Calculated properties

pair of neutral H and K atoms in vacuum, unrestricted formalism, lowest electronic state obtained
functional: scalar-relativistic MP2
remark: unlike r2SCAN's
N_α − N_β at R = 0.2 Å: 0.00

pair of neutral Ar and Ta atoms in vacuum, unrestricted formalism, lowest electronic state obtained
functional: scalar-relativistic r2SCAN
N_α − N_β at R = 0.3 Å: 3
N_α − N_β at R = 0.35 Å: 3
N_α − N_β at R = 0.4 Å: 1
N_α − N_β at R = 0.45 Å: 1
N_α − N_β at R = 0.5 Å: 1
N_α − N_β at R = 0.6 Å: 3